Calculated properties

PbIBr2 [C2/m] / HSE06+D3 / atomic volume 48.3 Å3/atom
PbZn₄Te₅ (lead zinc telluride) [R-3m], under 2 GPa pressure / PET-OMat-S (machine-learned potential) / atomic volume 25.2 Å3/atom
Ru-Ni compound RuNi₃ [Pm-3m] / r2SCAN / ν_VRH 0.322 / vL (polycrystal) 6.173 km s⁻¹ / isotropic aggregate VS 3.162 km s⁻¹ / Debye temperature from elastic constants 470.2 K
calcium carbonate [Pmmn], in the SrCO₃ lattice / mTASK / calculated Eg^dir 6.539 eV
CdAu₂GeS₃Se [Cm] / PBEsol (remark: without LO-TO splitting) / highest optical phonon frequency at Γ 361 cm-1
Sc-Pt-Cu compound ScPtCu₂ [P4/mmm] / r²SCAN-L / DOS within ~0.2 eV of EF 0.632 states/eV per atom / mean Fermi velocity ⟨vF⟩ 4.386 10⁵ m/s
samarium(III) arsenate [I4₁/a], biaxially strained by +0.8% in the (001) plane / PBEsol / net magnetic moment μ 0.83 Bohr magnetons per atom
Hf₂PtSi₂ (hafnium platinum silicide) [C2/m], in the Hf₂NiSi₂ lattice / r2SCAN / bulk elastic modulus 226 GPa
Mo2As2P [Imm2], Imm2 order with 30% unlike pairs / r2SCAN / ΔEf -0.34 eV per atom
Ga₂MgGeO₆ [R3] / SevenNet-0 (machine-learned potential) / atomic volume 10.1 Å3/atom
Hf₂Nb₂B₃ (hafnium niobium boride) [C2/m], biaxially strained by -1% in the (001) plane / PBEsol+DMFT / largest lasting magnetic moment of any d shell in the paramagnetic regime 0.051 μB / largest instantaneous d-electron local moment 1.673 μB / effective mass enhancement 1.046
CaPdSb (calcium palladium antimonide) [P6₃/mmc], in the SrPdSb lattice / HSE06 / calculated VBM–CBM gap 0.00 eV
nickel monoaluminide [P2₁3] / EAM (force field) / ΔE relative to the CsCl-type structure 38.05 meV atom⁻¹
TiNi2Pt [P4/mmm] / PBEsol+DMFT / largest lasting magnetic moment of any d shell in the paramagnetic regime 0.072 μB / largest instantaneous d-electron local moment 1.587 μB / effective mass enhancement 1.202
Cu-Au-In compound Cu₂AuIn [P4/mmm] / RPA@r²SCAN / ΔEf -0.10 eV per atom
Ba-Zn-Sn compound BaZnSn₃ [I4mm] / MS1 (remark: doubtful: it includes the strain energy of another functional's geometry) / ΔEf -0.43 eV per atom